Computed values

optB86b-vdW on r2SCAN geometries gives Ca diffusion via vacancies in TiSi₂ [Cmcm, no. 63] (replacing silicon, paired with a silicon vacancy, with a < c < b) (remark: not checked against measurements) an impurity–vacancy binding energy (positive if attractive) of 1.42 eV.

HISS predicts that interstitial H in amorphous In-Ga-Zn oxide (In:Ga:Zn = 2:2:1) (168-atom sample no. 5, Fermi level at the conduction band minimum, against ½H2) (remark: a learned potential made the glass; not checked against measurements) has a minimum formation energy across sites in the -1 charge state (O–H configuration with two electrons trapped nearby) of 0.02 eV.